- monoclinic LaVO4, temperature: 600: Boltzmann equation in the hybrid HSE06 mean lattice thermal conductivity at 600 K by the Boltzmann equation in HSE06 1.34 W/(m K), lattice thermal conductivity in its worst direction at 600 K by the Boltzmann equation in HSE06 1.21 W/(m K), ratio of the best direction's lattice thermal conductivity to the worst's at 600 K by the Boltzmann equation in HSE06 1.24, mean width of the phonons, as a share of their frequency, at 600 K by the Boltzmann equation in HSE06 6.73 %, share of the lattice thermal conductivity that is tunnelling between modes at 600 K by the Boltzmann equation in HSE06 45.52 %